Calculated properties

At the transition-state theory on ωB97M-V//PBE0-D3(BJ) level, the gas-phase reaction Al(nPr)Cl2 → AlHCl2 + propene (remark: not checked against measurements) shows a log10 of the high-pressure rate constant in s⁻¹ (200 °C) of -2.9, a log10 of the high-pressure rate constant in s⁻¹ (300 °C) of -0.1 and a log10 of the high-pressure rate constant in s⁻¹ (400 °C) of 1.8.
According to PBEsol, a tin-for-indium substitution (SnIn) in rhombohedral IGZO [R3m, no. 160] (modeled as ordered, charge state q = +1) has an on-site force constant of Sn (softest direction) of 15.6 eV/Å², an on-site force constant of Sn (intermediate direction) of 25.4 eV/Å² and an on-site force constant of Sn (stiffest direction) of 25.4 eV/Å².
According to r2SCAN+rVV10, SiHMe3 adsorbed on Si(111), with one H on each top Si atom (not dissociated, surface concentration 0.87E14 cm-2) has a shortest nonbonded distance from adsorbate H to surface H of 2.46 Å.
At the DD-PBE0 on HSE06 geometries level, a phosphorus-for-silicon substitution (PSi) in zircon-type hafnium(IV) silicate (charge 0, spin 1/2, about C2 symmetry, nucleus: O with 1 P at 1.60 Å and 2 Hf at 2.22 to 2.30 Å, 1.6 Å from the atom with the most spin, mean of 2 alike) (remark: this charge is never the stable one) shows an isotropic ¹⁷O hyperfine coupling a of -18.6 MHz, an axial ¹⁷O hyperfine coupling b (A∥ = a + 2b) of -4.19 MHz, a quadrupole coupling eQVzz/h of ¹⁷O of -5.97 MHz and a net spin on the atom (in its Voronoi cell) of 0.025 electrons.
According to transition-state theory on rev-vdW-DF2//r2SCAN+rVV10 (no better than guessing on published processes), the initial uptake of tetrakis(ethylmethylamido)hafnium after the inhibitor 3-hexyne (100 Pa; a full layer wherever it stays) on pristine W(110) compared with an amorphous Si$_{3}$N$_{4}$ surface carrying 4.3 NH$_{2}$ and 4.3 NH groups per nm² (precursor partial pressure 10 Pa) (remark: this method missed its lab check on sticking probabilities; first steps on ideal surfaces, not a film's selectivity; one patch of a glass that a learned potential made; the slab has a lower form; this approach missed its lab check on selectivity; uptake on W(110) is rough) has a log10 of the uptake rate on W(110) over that on Si3N4 (150 °C) of -25.0, a log10 of the uptake rate on W(110) over that on Si3N4 (250 °C) of -20.6 and a log10 of the uptake rate on W(110) over that on Si3N4 (350 °C) of -17.7.
At the one-shot HSE06 on r2SCAN+rVV10 orbitals and geometries level, a freestanding (001)-oriented film of TiO$_{2}$ in the α-PbO$_{2}$ structure (Pbcn, 6 cation layers thick) (indexing cell: 4.5 × 5.5 × 4.9 Å, adsorbates: none) (remark: not checked against measurements; one-shot gaps come out too wide in this compound; the k-mesh can miss a band edge) shows an electron affinity (from the bulk band edge, mean of both faces) of 3.51 eV.
According to r2SCAN, N on O's site in amorphous In-Ga oxide (In:Ga = 3:1) (at an O site originally bonded to Ga at 1.93 Å, In at 2.14 Å, In at 2.16 Å, In at 2.27 Å) (remark: a learned potential made the glass; not checked against measurements, and a related check on crystals missed; the RPA puts such levels lower in energy; one site in one model) has a transition level below conduction band (+1/-1) of 0.48 eV.
According to optB88-vdW//r2SCAN+rVV10, the reaction [C5H4N]* + Mo(NtBu)2(NMe2)2 → NMe2* + [C5H4N]Mo(NtBu)2(NMe2)* (Mo(NtBu)2(NMe2)2 = bis(tert-butylimido)bis(dimethylamido)molybdenum) at a full inhibitor layer of pyridine (bound by pyridine → C5H4N* + ½ H2; 4.6 per nm²), less one molecule per cell, on bare Mo(110) (1.54 nm² cell) (remark: not checked against measurements; from a constrained structure, not a true saddle; its electronic state is in doubt) has an activation barrier (from the adsorbed state) of 2.23 eV.
According to PBEsol at r2SCAN's lattice, a pair made of a nitrogen-for-oxygen substitution and a hafnium-for-aluminum substitution (NO–HfAl) in α-aluminium oxide [R-3c, no. 167] (charge 0, C1 symmetry, local vibrational mode: the only one) (remark: its lab check passed, but had no case like this; the structure may be metastable in r2SCAN; may lie within the host's longitudinal optical band) has a harmonic wavenumber of 906 cm-1.
According to ωB97M-V//ωB97X-D3(BJ), the electron-induced dipolar dissociation of gaseous TaFCl$_{3}$ into F⁻ and TaCl$_{3}$⁺ (remark: not checked against measurements) has a thermochemical threshold energy at 0 K of 10.15 eV.
According to HSE06-D3(BJ)//r2SCAN+rVV10, the reaction H* + H* → H2(g) (recombinative desorption) at the two atoms of one dimer (Si-H and Si-H) on H-covered Si(001)-(2×1) whose reaction site has one C atom directly underneath (2.36 nm² slab cell) (remark: not checked against measurements) has a reaction energy (to the separated products) of 2.28 eV, a reaction energy (to the adsorbed products, before desorption) of 2.18 eV and a desorption energy of the gaseous product of 0.10 eV.
According to PBEsol + Boltzmann transport, rough Ir(111) (fcc, 0.25 ML self-adatoms, random lattice sites) (mean value from 2 model surfaces, 102 Å² per periodic surface cell) (remark: the same calculation in r2SCAN missed its lab check) has a diffuseness 1 - p of electron scattering (share of drift momentum lost, 0 if specular) of 0.834 and an added resistivity times thickness per surface of a thick film of 4.90 μΩ cm nm.
According to rev-vdW-DF2//r2SCAN+rVV10, tetrakis(dimethylamido)hafnium adsorbed on a full inhibitor layer of 2,2,6,6-tetramethyl-3,5-heptanedione (enol) (bound by Hthd + OH* → C11H19O2* + H2O; 1.4 per nm²), less one molecule per cell, on amorphous SiO$_{2}$ with 4.1 OH/nm² (lateral cell area: 1.45 nm²) (remark: not checked against measurements; one patch of a glass that a learned potential made; the slab has a lower form) has a molecular adsorption energy (negative if bound) of -0.96 eV.
At the HSE06 level, interstitial H near the a-HfO$_{2}$/a-InGa$_{3}$Zn$_{2}$O$_{8}$ interface (1.9 Å inside a-InGa$_{3}$Zn$_{2}$O$_{8}$ from interface 2, coordinated by 1 O (q = +1) or 1 In (q = -1)) (remark: one site in one model; shallow levels aren't counted; includes a wider rearrangement of the stack) shows a stable charge across the gap of amorphous InGa3Zn2O8 of 1 e.
At the rev-vdW-DF2 with HSE06 band edges level, a hydrogen interstitial ($\mathrm{H_{i}}$) in monoclinic Al$_{3}$YN$_{4}$ [Cm, no. 8] (atomically ordered alloy, each species in equilibrium with its pure elemental phase) (remark: a lower state may be missing; not checked against measurements) shows a formation energy with Fermi level in mid gap of -0.27 eV and a most stable charge with Fermi level in mid gap of 1 e.
At the optB88-vdW//rev-vdW-DF2 level, the dissociation of adsorbed Ta(CH$_{2}$)(CH$_{3}$)$_{2}$Cl$_{2}$ to adsorbed Ta(CH$_{3}$)$_{2}$Cl$_{2}$ and CH$_{2}$ on N-terminated ε-TaN(10-11) (remark: this method puts whole depositions too far uphill) shows a reaction energy (each species adsorbed separately) of -0.46 eV.
According to TASK, a Ga vacancy near the interface of Al2O3 on GaN(0001) (3.4 Å into the GaN from interface 1 (Ga-face (0001) GaN against Al$_{2}$O$_{3}$), site bonded to 4 N) (remark: one site in one model; a metastable level in HSE06; the defect moves or rebonds away from this site; includes a wider rearrangement of the stack; the same calculation in HSE06 missed its lab check) has a transition level above valence band of GaN (+1/0) of 0.49 eV.
According to HSE06, interstitial H near the interface of amorphous Al2O3 on amorphous InGa3Zn2O8 (5.5 Å into the amorphous InGa3Zn2O8 from interface 2, bonded to 1 O at charge +1, bonded to 2 Ga at charge -1) (remark: one site in one model; one charge is only metastable; this method missed its lab check; includes rebonding) has a mass-weighted displacement ΔQ between the charge states (+1/0) of 9.4 amu^½ Å.
According to scalar-relativistic r2SCAN, an isolated system of one neutral fluorine atom and one neutral argon atom (most stable electronic state found within the spin-unrestricted approach) has a net number of unpaired spins (1.5 Å apart) of 1, a net number of unpaired spins (1.6 Å apart) of 1, a net number of unpaired spins (1.8 Å apart) of 1, a net number of unpaired spins (2 Å apart) of 1, a net number of unpaired spins (2.2 Å apart) of 1 and a net number of unpaired spins (2.4 Å apart) of 1.
According to DD-r2SCAN, a gallium vacancy (VGa) in monoclinic gallia (Ga site type: 4 × O at mean 1.84 Å, spin polarization 1 μB at q = 0 and 2 μB at q = -1, metastable minimum used for q = 0) (remark: one charge is never the lowest (negative U); may be a broken-symmetry spin state; such values missed their lab check) has an emission width at 0 K (electron capture at charge 0) of 0.66 eV.
According to r2SCAN, a manganese-for-aluminum substitution (MnAl) in monoclinic Al$_{7}$InN$_{8}$ [Cm, no. 8] (chemically ordered alloy, 4b site, 4 N neighbors, mean bond length 1.90 Å) has a distance from the Mn atom to its nearest neighbour, N (charge -1) of 2.06 Å and a displacement of the Mn atom from the lattice site (charge -1) of 0.04 Å.
At the rev-vdW-DF2//r2SCAN+rVV10 level, the reaction Cl* + aniline → NHPh* + HCl on Cl- and NH-capped β-Si$_{3}$N$_{4}$(0001) (6.0 and 6.0 sites/nm², respectively) (lateral cell area: 1.50 nm²) (remark: not checked against measurements) shows a reaction energy (from the separated reactants to the adsorbed products) of 0.10 eV, a reaction energy (from the separated reactants to the separated products) of 0.38 eV, a reaction energy (from the separated reactants to the separated products, with the surface annealed) of 0.30 eV and a desorption energy of the gaseous product of 0.28 eV.
At the HSE06 level, fluorine substituting for oxygen in amorphous indium gallium zinc oxide (In:Ga:Zn = 3:1:1) (parent site O, CN = 3: Zn (1.92 Å), In (2.06 Å), In (2.08 Å)) (remark: a learned potential made the glass; not checked against measurements; one site in one model; the ion has left its site, so it's more like an interstitial near a neutral vacancy) shows a transition level below conduction band (+1/-1) of -0.53 eV.
At the r2SCAN+rVV10 level, ZrO$_{2}$:Al (Pca2₁, 12.5% cation-site substitution, 3.12% of O sites vacant for charge balance) (zero stress, one Zr$_{28}$Al$_{4}$O$_{62}$ SQS supercell, coherent switching, oxygen moving across the cation planes, Pbcm pathway) (remark: the polar phase is strongly distorted) shows a mean travel of the anions relative to the cations of 0.858 Å and an effective charge of an anion over its travel of -2.01 e.
At the RPBE//r2SCAN+rVV10 level, the removal of one surface atom as TiCl(g) on initially bare TiN(111), ending in Ti, after replacing 6.5 N per nm² by 3 Cl each (0.93 nm² cell) (remark: not checked against measurements; a rebuilt layer, which a real surface needn't reach; an upper bound; r2SCAN+rVV10's magnetism here may be an artefact; the slab may be too thin) shows a removal energy (at the easiest site found, with any ligands taken from the surface) of 3.75 eV.
At the PBEsol level, antipolar orthorhombic (Pbca) HfO2 with Nd on 18.8% of the cation sites and compensating vacancies on 4.69% of the O sites (stress-free, one quasi-random Hf26Nd6O61 cell) (remark: not checked against measurements; the polar phase is strongly distorted; the antipolar phase is strongly distorted) shows an energy relative to the polar Pca21 phase of 1.6 meV per formula unit.
According to HSE06 on r2SCAN geometries, β-Ga$_{2}$O$_{3}$ (C2/m) with substitutional Cl_O at a concentration of 3.2×10²¹ cm⁻³ (5.56% of O sites) (periodic array of neutral dopants, site beside 3 Ga (1 of them tetrahedral), at the undoped r2SCAN lattice, no spin-orbit coupling) (remark: not checked against measurements) has a band velocity relative to the undoped band's (corrected for the array's band folding, at the Fermi surface) of 0.98, a spectral weight kept by the unfolded band (at the Fermi surface) of 86 %, a share of the band on Cl (at the Fermi surface) of 2.6 % and a share of the band on the replaced atom before doping (at the Fermi surface) of 3.2 %.
According to RPBE//rev-vdW-DF2, SiClCH3* → CH3* + SiCl* on Si-terminated CoSi2(111) has an activation barrier from the adsorbed reactant of 1.41 eV.
According to HSE06, O-site N in amorphous In-Ga mixed oxide ([In]:[Ga] = 1:1) (parent site O, CN = 3: Ga (1.81 Å), In (2.05 Å), In (2.21 Å)) (remark: a learned potential made the glass; not checked against measurements, and a related check on crystals missed; a single hole may be bound too weakly; one site in one model) has an effective correlation energy U of -0.22 eV.
According to ωB97M-V//PBE0-D3(BJ), the gas-phase reaction AlH2(iPr-amd) → AlH2(CH3CH(CH3)NC(CH3)NCHCH3) + CH3 (iPr-amd: N,N'-diisopropylacetamidinate) (remark: not checked against measurements; a structure keeps a stray imaginary mode) has a reaction enthalpy at 298 K of 325.8 kJ/mol.
At the PBEsol on rescaled r2SCAN geometries level, a fluorine interstitial ($\mathrm{F_{i}}$) in cubic trinickel silicide [Pm-3m, no. 221] (HF and H$_{2}$ partial pressures of 1 bar each, compound formation neglected) (remark: not checked against measurements) shows a log10 of the solubility in F atoms per host atom (100 °C) of -68.4, a log10 of the solubility in F atoms per host atom (400 °C) of -40.0 and a log10 of the solubility in F atoms per host atom (800 °C) of -26.7.
At the PBEsol on r2SCAN geometries level, an Ru atom dissolved interstitially in amorphous TiO$_{2}$ (q = +3, E$_{F}$ = E$_{g}$/2 above the VBM, average of the lowest-energy sites of all cells) (remark: not checked against measurements; a learned potential made the glass) shows a solution energy (against bulk Ru) of -0.01 eV and a solution energy (against a free Ru atom) of -7.78 eV.